| formula | symmetry | system | method | N(E) within ~0.4 eV of EF [states/eV per atom] | electron spin polarization in an energy window around EF [%] | total magnetic moment per cell [Bohr magnetons] | largest atomic spin magnetic moment [Bohr magnetons] |
|---|---|---|---|---|---|---|---|
| cubic FeNbF6 | Fm-3m, cubic | tantalum substituting for niobium (Ta(Nb)), 1 in every 4 substituted | DFT-PBEsol | 0.547 | -98.16 | 12 | 3.459 |